{"formula": "intermetallic Sc2HfPt3", "sg": "Immm", "xc": "SevenNet-l3i5 (machine-learned potential)", "volume [Å³/atom]": 19.1}